Al<sub>x</sub>Ga<sub>1−x</sub>N (x = 0.125)/Al<sub>x</sub>Ga<sub>1−x</sub>N (x = 0.5), coherently strained to (0001)-oriented GaN by HSE06+SOC (remark: this method failed a lab check: barrier for holes) -> hole barrier from the first layer into the second layer 0.228 eV
orthorhombic PbZrO<sub>3</sub> (001)/hexagonal AgAlO<sub>2</sub> (10-10) stack by r2SCAN+rVV10 with HSE06 band edges -> hole barrier from the film into the substrate 0.74 eV, electron barrier from the substrate into the film 1.40 eV
hexagonal ThNi<sub>2</sub> (10-10) grown on tetragonal Zn<sub>3</sub>P<sub>2</sub> (100) by r2SCAN+rVV10 (remark: this method failed a lab check: work of separation) -> work of separation per unit area 3.35 J/m²
HfS2 on GeSe by r2SCAN+rVV10 (remark: unreliable, as it has next to no gap) -> E<sub>b</sub> 17.39 meV/Å², interlayer spacing 3.231 Å, interface dipole 0.228 eV
TiN(001)/InP(001) heterojunction with S replacing P at the interface, 1.43·10¹⁴ at./cm² by DFT-r2SCAN (remark: the reference site may not be converged; an idealized interface; this method failed its lab check on Si and Ge) -> E<sub>seg</sub> (relative to bulk InP) -1.35 eV
a-Ca<sub>0.6</sub>Si<sub>0.4</sub>O<sub>1.4</sub>/single-layer WSe<sub>2</sub> gate stack by DFT-r2SCAN (remark: a learned potential made the glass; this method failed its lab check) -> density of the dielectric 2.735 g/cm³, high-frequency dielectric constant of the insulator 2.666
TiSi(010)/Si(110) interface with Sb substituted for Si, 1.59·10¹⁴ at./cm² by DFT-r2SCAN (remark: an idealized interface; this method failed its lab check) -> n-type Schottky barrier height 0.28 eV, φ<sub>B</sub>,p 0.50 eV
Be_Ga at the Pd(001)/GaN(0001) interface, 1.42·10¹⁴ at./cm² by DFT-r2SCAN (remark: a lone dopant may differ; an idealized interface; this method failed its lab check on Si and Ge) -> ΔΦ<sub>Bn</sub> (doped − undoped) -0.05 eV
orthorhombic IrSi (010) grown on tetragonal Ga<sub>2</sub>AsP (100) [zincblende (110)] by r2SCAN+rVV10 (remark: this method failed a lab check: work of separation) -> work of separation per unit area 1.94 J/m²
a-Ta<sub>0.9</sub>Al<sub>0.1</sub>O<sub>2.4</sub>/Si gate stack by dielectric-dependent PBE0 (remark: a learned potential made the glass; this method failed its lab check) -> calculated insulator bandgap E<sub>g</sub> 5.748 eV
GaAs (100)–V<sub>2</sub>Ga<sub>5</sub> interface by r2SCAN with HSE06 band edges (remark: this method failed its lab check) -> φ<sub>Bn</sub> 0.68 eV, φ<sub>Bp</sub> 0.54 eV
nitrogen substituted for arsenic or phosphorus at the interface between In<sub>0.5</sub>Al<sub>0.5</sub>As and the InP(001) substrate, 1.43·10¹⁴ at./cm² by DFT-HSE06 -> E<sub>rel</sub> (P site, InP interior, main interface site = 0) 0.32 eV, E(As site, 1st atomic layer of In<sub>0.5</sub>Al<sub>0.5</sub>As) − E(main interface site) 0.00 eV, E<sub>rel</sub> (As site, In<sub>0.5</sub>Al<sub>0.5</sub>As interior, main interface site = 0) -0.24 eV
β-Al0.75In0.5Ga0.75O3/β-Al1.5In0.25Ga0.25O3 on β-Ga2O3(−201) by a dielectric-dependent hybrid+SOC -> electron barrier from the first layer into the second layer 0.792 eV, calculated bandgap of the first layer 4.969 eV, calculated bandgap of the second layer 6.254 eV
cubic LiZn (100) grown on tetragonal Na<sub>2</sub>HgO<sub>2</sub> (001) by r2SCAN+rVV10 -> shortest interatomic distance across the interface 1.76 Å, interface dipole 1.49 eV
hexagonal PdTe (10-10) grown on cubic YSe (100) by r2SCAN+rVV10 -> work of separation per unit area 1.41 J/m², shortest interatomic distance across the interface 2.85 Å, contact potential difference V<sub>CPD</sub> 2.27 eV
interfacial C_Ge or C_Si defect in the Si<sub>0.5</sub>Ge<sub>0.5</sub>/Si(111) heterostructure, 1.95·10¹⁴ at./cm² by DFT-HSE06 (remark: the alloy is an ordered stand-in) -> segregation energy relative to bulk silicon -0.09 eV, E<sub>seg</sub> (relative to bulk Si<sub>0.5</sub>Ge<sub>0.5</sub>) -0.12 eV, solute partitioning energy from silicon into Si<sub>0.5</sub>Ge<sub>0.5</sub> 0.03 eV, band line-up shift (Si<sub>0.5</sub>Ge<sub>0.5</sub> minus Si) -0.08 eV
crystalline TlZr on amorphous Al2O3 by DFT-r2SCAN (remark: a learned potential made the glass) -> vacuum work function of the separated metal slab 3.575 eV, work of adhesion W<sub>ad</sub> for rigid separation 2.538 J/m²
MoPt on amorphous ZrO2 by r2SCAN with HSE06 band edges (remark: a learned potential made the glass; doubtful) -> φ<sub>Bp</sub> 3.425 eV
rhombohedral Bi<sub>2</sub>Se<sub>3</sub> (0001)/orthorhombic LaOS (110) stack by r2SCAN+rVV10 with HSE06 band edges -> hole barrier from the film into the substrate -1.10 eV
BP (001)–Pt interface by DFT-r2SCAN -> interfacial energy -0.64 J/m²
cubic RuAl (110) grown on cubic ZnAl<sub>2</sub>S<sub>4</sub> (110) by r2SCAN+rVV10 (remark: this method failed a lab check: work of separation) -> work of separation per unit area 1.59 J/m²
tetragonal NbBO<sub>4</sub> (110)/cubic GeTe (100) stack by r2SCAN+rVV10 with HSE06 band edges -> hole barrier from the film into the substrate -4.16 eV, electron barrier from the substrate into the film -0.14 eV
Pm-3m YAg(110) on Cm InGa3N4(010) [wurtzite (11-20)] by r2SCAN+rVV10 -> shortest interatomic distance across the interface 2.16 Å, interface dipole -0.89 eV
TiSi<sub>2</sub> (010) (Cmcm)/monoclinic InGa<sub>3</sub>N<sub>4</sub> (010) [wurtzite (11-20)] Schottky contact by r2SCAN+rVV10 with HSE06 band edges (remark: this method failed a lab check: a barrier's change between two metals on one substrate) -> φ<sub>Bn</sub> 0.08 eV, φ<sub>Bp</sub> 2.11 eV
F-43m GaSb(100) on I-42d MgSiAs2(101) by r2SCAN+rVV10 with HSE06 band edges -> hole barrier from the film into the substrate 1.04 eV, electron barrier from the substrate into the film -0.10 eV
SiGe (100)–TiZn<sub>3</sub> interface by DFT-r2SCAN -> interfacial energy 0.62 J/m²
orthorhombic MoO<sub>3</sub> (100) grown on trigonal La<sub>2</sub>O<sub>2</sub>Se (0001) by r2SCAN+rVV10 -> work of separation per unit area 0.49 J/m², shortest interatomic distance across the interface 2.72 Å, interface dipole 1.44 eV
cubic InAs (110) grown on cubic CdSe (110), lattice match 2 by r2SCAN+rVV10 -> work of separation per unit interface area 0.48 J/m², shortest interatomic distance across the interface 2.46 Å, interface dipole -0.15 eV
P-3m1 BaMg2Sb2(0001) on R-3m YOF(0001) by r2SCAN+rVV10 -> work of separation per unit area 0.47 J/m², shortest interatomic distance across the interface 1.99 Å, interface dipole 1.33 eV
P63/mcm Ta5N6(10-10) on Ia-3 In2O3(100) by r2SCAN+rVV10 -> shortest interatomic distance across the interface 1.94 Å
CdS<sub>1−x</sub>Te<sub>x</sub> (x = 0.25)/AlP<sub>1−x</sub>Sb<sub>x</sub> (x = 0.75), coherently strained to (110)-oriented MgS<sub>0.625</sub>Te<sub>0.375</sub> by HSE06+SOC (remark: this method failed a lab check: barrier for electrons) -> electron barrier from the first layer into the second layer 0.829 eV
rhombohedral MgPSe<sub>3</sub> (0001)/cubic GaSb (110) stack by r2SCAN+rVV10 with HSE06 band edges -> hole barrier from the film into the substrate -1.97 eV, electron barrier from the substrate into the film 0.42 eV